Task: estimate the a model fitted to full electron-phonon transport (PBEsol, on bands fitted to HSE06's) result for ottemannite Sn2S3.
Answer: maximum power factor S²σ with holes as carriers 5.8 μW/(cm K²)

Q: What does a model fitted to full electron-phonon transport (PBEsol, on bands fitted to HSE06's, with spin-orbit coupling) give for CdZnTe2 in I-42d?
A: The maximum power factor S²σ with holes as carriers is 15 μW/(cm K²).

Q: What does a model fitted to full electron-phonon transport (PBEsol, on bands fitted to HSE06's, with spin-orbit coupling) give for AgZn2GaSe4 in I-42m?
A: The maximum power factor S²σ with holes as carriers is 11 μW/(cm K²).